When chain-C6 adsorbed on Ni/Si-terminated NiSi(111) (chain-C6: a chain of bare carbon atoms) is calculated with rev-vdW-DF2 (remark: the surface itself rearranges), the shortest bond from adsorbate C to surface Si is 1.81 Å, the shortest bond from adsorbate C to surface Ni is 1.97 Å and the longest C-C bond length within the adsorbate is 1.45 Å.